* rutile HfO2 (001) surface, 8.0 Å film: DFT-PBE calculated smallest direct gap 3.252 eV; vs measured: bulk HfO2 (phase not stated): smallest direct gap = 5.9 eV
* CsCl-type AlCo (110) surface, 8.0 Å film: DFT-PBE (remark: doubtful: it includes the strain energy of another functional's geometry) surface energy 2.14 J/m2
* ordered SnS1.5Se0.5 (Cm): MACE-MPA-0+D3(BJ) (machine-learned potential) volume 23.0 Å³/atom
* Cu2Co (Fm-3m): MACE-MPA-0 (machine-learned potential) lowest optical phonon at the zone centre (negative if imaginary) 152.1 cm⁻¹
* MgNSe3 (R-3), atomically thin sheet, 2 layers: PBE+D3(BJ) work function 5.30 eV
* TiTaAl6 (P4/mmm), Sn substituting for Al (next to 8 Al and 4 Ta), 1 in 24: DFT-PBE density of states within about 0.4 eV of the Fermi level 0.299 states/eV per atom
* SrHfSbBi (11-20) surface (R3m), 8.5 Å film: DFT-PBEsol (remark: doubtful: the gap is so narrow that the bands may be crossed or inverted) calculated smallest direct gap 0.034 eV
* Al2GaSr2Ge (Pmm2), neutral missing Al atom (V_Al) (next to 2 Ga and 1 Ge), 24-atom cell: optB88-vdW density of states within about 0.4 eV of the Fermi level 0.477 states/eV per atom
* 3R-CuLaO2 (11-20) surface, 3.9 Å film: DFT-HSE06 calculated smallest direct gap 3.729 eV
* KCsTeCl6 (F-43m), neutral missing Cs atom (V_Cs), 36-atom cell: DFT-PBE mean outward shift of the defect site's first shell of neighbours 0.013 Å, largest shift of a host atom 0.045 Å
* AgLi5AlSn (R3m), Pb substituting for Ag, 1 in 4: revTPSS density of states within about 0.4 eV of the Fermi level 0.306 states/eV per atom
* In2AlP2Sb (Imm2): DFT-PBEsol lowest optical phonon at the zone centre (negative if imaginary) 48.85 cm⁻¹
* GaAl5N6 (P31m), neutral missing Al atom (V_Al) (site 2 of 2), 36-atom cell: DFT-PBEsol calculated widest gap near the Fermi level 2.804 eV, calculated gap between filled and empty levels 0.255 eV
* ZrTiInN (P-6m2), (11-20) surface, 8.0 Å film: DFT-r2SCAN density of states within about 0.2 eV of the Fermi level 0.563 states/eV per atom
* YScAlInN4 (Pmm2): DFT-r2SCAN mean electron effective mass 0.69 m_e
* TiGe2O6 (001) surface (C2), 11.6 Å film: DFT-PBEsol electron affinity 4.92 eV
* Al2AsBi (11-20) surface (P3m1), 8.6 Å film: B3LYP calculated smallest direct gap 2.129 eV
* ZnMgSi2O6 (R3), neutral F interstitial (F_i), 40-atom cell: DFT-PBEsol largest shift of a host atom 1.016 Å
* beta-Ge3N4 (0001) surface, 7.7 Å film: PBE+D3 electron affinity 5.17 eV
* CuCo (C2/m): EAM (force field) shear modulus (Hill average) 61.39 GPa, Young's modulus (Hill average) 160.7 GPa, Poisson's ratio (Hill average) 0.309, longitudinal speed of sound in a polycrystal 4.998 km/s, transverse speed of sound in a polycrystal 2.628 km/s, elastic Debye temperature 388.3 K
* Al6C3SeS2, (10-10) thin film, about 10 Å thick ({11-20} on the underlying hexagonal axes): SCAN ionization energy 4.93 eV
* wurtzite InP (10-10) surface, 10.7 Å film: RPBE+D3 ionization energy 5.02 eV; vs measured: InP (F-43m): ionisation energy = 5.7 eV (photoemission threshold)
* ordered Ge0.5Si0.5O2 (100) surface (Pmn21), 8.3 Å film: DFT-PBE (remark: doubtful: it includes the strain energy of another functional's geometry) surface energy 1.94 J/m2
* MoTaS4 (P-6m2), N-for-S substitution (N_S) (next to 3 Mo), 1 in 16: vdW-DF-C09 density of states within about 0.4 eV of the Fermi level 0.381 states/eV per atom
* InAlAsBi (11-20) surface (R3m), 15.6 Å film: DFT-r2SCAN calculated smallest direct gap 0.553 eV
* Bi2ZnTe4 (R-3m), atomically thin sheet, 2 layers: rev-vdW-DF2 mean electron effective mass 0.25 m_e
* PbTi3, (0001) thin film, about 10 Å thick, with Sn for the outermost Pb: DFT-PBEsol mean distance to the nearest neighbour 2.782 Å, height between the outermost atoms 7.530 Å, distance from a replaced site to the nearest atom of the rest of the film 2.970 Å
* NiPdSi2, (010) thin film, about 12 Å thick (on the ordered crystal's own axes), with Ru for the outermost Pd: optB88-vdW density of states within about 0.2 eV of the Fermi level 0.393 states/eV per atom
* W3MoS8 (Imm2): DFT-r2SCAN hole mass (harmonic mean over directions) 0.629 m_e
* PbSiGe2 (11-20) surface (R3m), 6.3 Å film: DFT-PBE surface energy 0.45 J/m2
* ZrO2 (100) surface (P42/nmc), 3.6 Å film: DFT (LDA) electron affinity 2.98 eV; vs measured: ZrO2 (phase not stated): electron affinity = 2.4 eV
* MoWTeSe3 (P1), Sb-for-Se substitution (Sb_Se) (site 3 of 6), 1 in 12: r²SCAN+rVV10 lattice constant a 3.378 Å, lattice constant b 5.796 Å, lattice constant c 13.99 Å, mean distance from the doped site to its 3 nearest neighbours 2.750 Å, change in volume per atom 0.842 %